Calculated properties

## gaseous In(NH2)3, name: triamidoindium
ωB97M-V//ωB97X-D3(BJ) results
indium 5p content of the orbital containing the added electron in the relaxed negative ion: 29 %
indium 5s content of the orbital containing the added electron in the relaxed negative ion: 28 %
nitrogen 2p content of the orbital containing the added electron in the relaxed negative ion: 27 %
contribution from outside the free atoms' occupied shells to the extra electron's orbital in the optimised anion: 12 %
r.m.s. radius of the attached electron's orbital in the geometry-optimised anion: 2.4 Å

## sapphire (Al2O3), Br on the O site, spin state with total moment 0 μB for defect charge +1 and 1 μB for defect charge 0
DD-r2SCAN results
remark: one charge is never the lowest (negative U); one vibration describes it poorly; such values missed their lab check
Huang–Rhys factor S for relaxation in charge state +1 from the geometry of charge state 0: 78
effective vibrational quantum ħΩ at charge +1 along the generalized coordinate Q between charge states +1 and 0: 39 meV
effective vibrational quantum ħΩ at charge 0 along the generalized coordinate Q between charge states +1 and 0: 36 meV
PL band width W(0 K) for hole capture by the 0 state: 0.69 eV